RbLiBeF₄ (rubidium lithium beryllium fluoride) in I4̄ by r2SCAN -> net moment 0.0 μB/atom